- Co (P63/mmc), suspended 0.56 nm diameter [10-10]-oriented nanowire, 10 atoms in one repeat length: RPBE on rescaled PBEsol geometries (remark: a lower magnetic state may have been missed) largest atomic magnetic moment 1.94 μB, lowest atomic magnetic moment (negative if opposed to the largest) 1.79 μB, net sum of the atomic magnetic moments (per 10-atom cell) 18.54 μB
- Rh (Fm-3m), free-standing (111) slab, 1.76 nm thick,, 8-atomic-layer slab, ordered H adsorption on the top side at a coverage of 8 × 10¹⁴ atoms/cm²: RPBE on rescaled r²SCAN geometries (remark: functionals differ widely on its moments) largest atomic magnetic moment 0.00 μB
- TiAl (P4/mmm), suspended 0.63 nm diameter [001]-oriented nanowire, indices of the four-atom cell, 8 atoms per repeat, as Al4Ti4: PBEsol on rescaled r²SCAN geometries largest atomic magnetic moment 1.02 μB, lowest atomic magnetic moment (negative if opposed to the largest) -0.02 μB, net sum of the atomic magnetic moments (per 8-atom cell) 3.02 μB